DFT-LDA predicts that bilayer SnSe₂ (antiparallel, AbC AcB stacking) (stacking order: bottom → top, anions: uppercase, applied field: D/ε0 out of plane, positive direction: up, geometry: fixed, step: top vacuum − bottom vacuum, bare field drop: excluded) (remark: not checked against measurements) has an electrostatic potential step Δφ at -2 V/nm of -2124.5 mV, an electrostatic potential step Δφ at -1 V/nm of -1042.8 mV, an electrostatic potential step Δφ at -0.4 V/nm of -393.9 mV, an electrostatic potential step Δφ at 0 V/nm of 38.7 mV, an electrostatic potential step Δφ at 0.4 V/nm of 471.4 mV and an electrostatic potential step Δφ at 1 V/nm of 1120.2 mV. GGA-PBEsol predicts that indium replacing molybdenum at the 71-degree mixed (1/2)⟨111⟩ dislocation in cubic Mo (Im-3m, No. 229) (Burgers vector b = 1/2⟨111⟩, ξ = ⟨111⟩, glide on (110), linear defect density of 1 per 8.1 Å) has a distance between In and its closest neighboring atom at the core of 2.76 Å, a Löwdin charge on In at the dislocation core of -0.80 e, a lowest-energy site to core center distance of 2.3 Å and an excess Voronoi volume of its most stable site in the clean dislocation core of 12.4 %. r2SCAN+rVV10 predicts that the rearranged fluorinated β-Ga₂O₃(010) surface (terminal and bridging F) at an adsorbed HF coverage of 1.5 nm⁻² (cell area 1.37 nm²) (remark: a rebuilt layer, which a real surface needn't reach) has a ⟨q_Bader⟩ before modification, surface O sites taking up 1 added H of -1.32 e, a mean Bader charge of surface O bonded to 1 added H, after modification of -1.31 e, a mean O–Ga back-bond length before modification, for back bonds that stay intact, surface O bonded to 1 of the added H of 1.873 Å and an average length of the unbroken O–Ga back bonds after surface modification, for surface O atoms with 1 added H attached of 1.875 Å. ωB97M-V/SMD//B3LYP-D4 with no outer waters and a literature proton hydration energy predicts that the acid dissociation equilibrium [Ga(C₂H₃N₃)(H₂O)₅]³⁺ ⇌ [Ga(C₂H₃N₃)(OH)(H₂O)₄]²⁺ + H⁺ in water (ligand, in any protonation state: 1,2,4-triazole) (remark: this method missed its lab check; the method's mean absolute error on like measurements is 4.1 log units) has a −log Ka at 25 °C of -4.1 and a ΔrG⦵(25 °C) of -23.5 kJ mol⁻¹. PBE0-D3(BJ)//ωB97X-D3(BJ) gives the gas-phase dissociation MoCpF → MoF + Cp (remark: not checked against measurements) a dissociation energy at 0 K of 3.91 eV. PBE0-D3(BJ) gives the gas-phase reaction P(OMe)3 → PH(OMe)2 + HCHO (remark: not checked against measurements) a reaction enthalpy ΔHr at T = 298 K of 163.8 kJ mol⁻¹ and a ΔS(298 K, 1 bar) for the reaction of 159 J/(mol K). ωB97M-V//ωB97X-D3(BJ) predicts that the gas-phase dissociation HNiPr2⁺ → NHiPr⁺ (rearranged) + iPr (parent molecule: diisopropylamine) (remark: not checked against measurements) has a 0 K dissociation energy of 0.44 eV. scalar-relativistic r2SCAN gives the isolated neutral Be–Tc diatomic system (minimum-energy electronic state among those found) an E(next) − E(lowest) for the electron configurations found at R = 0.3 Å of 0.60 eV, an E(next) − E(lowest) for the electron configurations found at R = 0.35 Å of 0.29 eV, an E(next) − E(lowest) for the electron configurations found at R = 1 Å of 0.56 eV, an E(next) − E(lowest) for the electron configurations found at R = 1.1 Å of 0.38 eV, an E(next) − E(lowest) for the electron configurations found at R = 1.6 Å of 0.82 eV and an E(next) − E(lowest) for the electron configurations found at R = 1.8 Å of 0.43 eV. PBE0-D3(BJ) gives gaseous Te(SiMe3)2 a total dipole moment of 1.97 D, an energy of the highest occupied molecular orbital of -5.91 eV, a calculated E_gap (HOMO-LUMO) of 5.57 eV, an E_ZPE of 587.3 kJ mol⁻¹, an entropy at 298 K and standard pressure of 545 J/(mol K) and a strongest infrared absorption peak, harmonic wavenumber of 841 cm-1. r2SCAN meta-GGA predicts that a Ga atom (bonded to 4 O; 3.85 Å from the defect) at an O vacancy holding one H (charge +1; as H on metal; the missing O was bonded to 3 In and 1 Zn; nearest metals In at 2.1 Å, In at 2.3 Å, In at 2.4 Å, Zn at 2.4 Å and Zn at 3.0 Å) in amorphous InGaZnO₄ (remark: not checked against measurements; a learned potential made the glass; without the cell's charged background, about 0.2 eV higher per unit of positive charge; with the core hole its sign may differ) has a ΔEB(Ga 1s, initial state) with respect to the pristine-film Ga average of 0.22 eV and a defect-induced initial-state shift in the Ga 1s binding energy of the same atom of 0.13 eV. r2SCAN meta-GGA predicts that interstitial fluorine diffusion in hexagonal N1 Ta1 (P-6m2, No. 187) (highest TS for 3D diffusion, F coordination: 3 N + 4 Ta, off-lattice host N) (remark: rough, from a coarse k-mesh) has a defect relaxation volume of 11.4 Å^3. r2SCAN+rVV10 gives Pt(MeCp)Me3 adsorbed on bare bixbyite In2O3(111) (intact molecule, surface coverage 0.56 nm^-2) a shortest adsorbate-surface C(ads)···In(surf) contact (non-bonded) of 2.91 Å and a largest change in d(Pt–C) from the free to the adsorbed molecule of 0.055 Å. r2SCAN-D4/SMD//B3LYP-D4 with no outer waters predicts that the aqueous-phase ligand substitution [FeF₂(H₂O)₄] + F⁻ → [FeF₃(H₂O)₂]⁻ + 2 H₂O (remark: the same calculation in ωB97M-V/SMD missed its lab check; the method's mean absolute error on like measurements is 8.8 log units) has a log10 of the stability constant at 25 °C of 8.1. LAK on r2SCAN geometries gives an In atom (neighbours O at 2.04, 2.08, 2.12 and 2.13 Å; nearest metal Zn at 3.07 Å; 2.02 Å from the defect) at an O vacancy (charge +1; the missing O was bonded to 3 In; nearest metals In at 2.0 Å, In at 2.0 Å, In at 2.2 Å, Zn at 3.2 Å and Zn at 3.2 Å) in a-InZnO (In:Zn = 1:5) (remark: not checked against measurements; a learned potential made the glass; it may ionize in a larger cell; the isotropic part lacks core polarization; this form is never the stable one in HSE06) an A_iso(¹¹⁵In) of 130 MHz, a smallest-magnitude principal value of the ¹¹⁵In hyperfine tensor of 118 MHz, a middle eigenvalue of the In-115 hyperfine matrix (ordered by magnitude) of 122 MHz and a largest-magnitude principal value of the ¹¹⁵In hyperfine tensor of 151 MHz. LDA on r2SCAN+rVV10 geometries gives a slab model of the orthorhombic Pca21 HfO₂ (111) surface (free-standing, 5 cation layers) (polar axis ∥ c, double-sided HF adsorption at 4 per 45 Å² per face) (remark: not checked against measurements; some molecules are loosely bound and turn easily; sensitive to the arrangement of H) a vacuum level difference between the polar faces (positive minus negative) of -2.43 eV. transition-state theory on r2SCAN+rVV10 gives bis(ethylbenzene)molybdenum adsorbed on a full inhibitor layer of bis(dimethylamino)dimethylsilane (bound by SiMe2(NMe2)2 + H* → SiC4H12N* + C2H7N; 1.8 per nm²), less one molecule per cell, on amorphous Al2O3 with 7.2 OH per nm² (1.11 nm² cell) (remark: not checked against measurements; crowded by its periodic images; one patch of a glass that a learned potential made; the slab has a lower form; with estimated vibrations) an Arrhenius activation energy for molecular desorption (250 °C) of 1.23 eV, a log10(ν_des / s⁻¹) for desorption of the intact molecule at 250 °C of 18.4, a log10[k_des,mol (s⁻¹)] at 150 °C of 3.8, a log10[k_des,mol (s⁻¹)] at 250 °C of 6.6 and a log10[k_des,mol (s⁻¹)] at 350 °C of 8.5.